First-principles data

| Formula | Space group | System | Functional | Remark | Fermi contact term of the ¹¹⁹Sn hyperfine interaction [MHz] | ¹¹⁹Sn dipolar hyperfine coupling T (A∥ = a_iso + 2T) [MHz] |
|---|---|---|---|---|---|---|
| rutile SnO2 | P42/mnm | Ga on Sn's site next to Ga on Sn's site, charge -1, spin 1/2, about Cs symmetry, nucleus: Sn with 6 O at 2.06 to 2.09 Å, 4.76 Å from the atom with the most spin, mean of 2 alike | r2SCAN on HSE06 geometries | the isotropic part lacks core polarization | 21.3 | -0.84 |
| monoclinic HfO2 | P21/c | Al on Hf's site next to Sn on Hf's site, charge 0, spin 1/2, about C1 symmetry, nucleus: Sn with 7 O at 2.03 to 2.37 Å, part of the defect, 2.28 Å from the atom with the most spin | r2SCAN on HSE06 geometries | a lower, rearranged state exists; the isotropic part lacks core polarization | 85.6 | 4.14 |
| wurtzite ZnO | P63mc | Ag on Zn's site next to Sn on Zn's site, charge +2, spin 1/2, about C1 symmetry, nucleus: Sn with 5 O at 1.96 to 2.15 Å, part of the defect, 3.24 Å from the atom with the most spin | DD-PBE0 on HSE06 geometries | the isotropic part lacks core polarization | 26.7 | 0.58 |
| β-Ga2O3 | C2/m | tin-on-gallium substitution paired with an oxygen interstitial, charge 0, spin 1/2, on the Ga site with 6 O at a mean 2.00 Å, about C1 symmetry, nucleus: Sn with 7 O at 2.04 to 2.20 Å, part of the defect, 2.2 Å from the atom with the most spin | r2SCAN on HSE06 geometries | this charge is never the stable one; the isotropic part lacks core polarization | 351 | 10.7 |
| α-quartz SiO2 | P3_221 | tin-on-silicon substitution paired with interstitial sodium, charge 0, spin 1/2, about C1 symmetry, nucleus: Sn with 4 O at 1.99 to 2.05 Å, part of the defect and with the most spin | DD-PBE0 on HSE06 geometries | the isotropic part lacks core polarization | -14627 | -250 |
| wurtzite GaN | - | iron-on-gallium substitution paired with a tin-on-gallium substitution, charge +1, spin 5/2, about Cs symmetry, nucleus: Sn with 4 N at 2.03 to 2.04 Å, part of the defect, 3.24 Å from the atom with the most spin | PBEsol on HSE06 geometries | the isotropic part lacks core polarization | -35.6 | -2.72 |
| diamond cubic Si | Fd-3m | substitutional tin paired with interstitial chromium, charge +1, spin 5/2, about C2v symmetry, nucleus: Sn with 4 Si at 2.52 to 2.61 Å and 1 Cr at 2.84 Å, part of the defect, 2.84 Å from the atom with the most spin | DD-PBE0 on HSE06 geometries | the isotropic part lacks core polarization | 25.6 | -15.6 |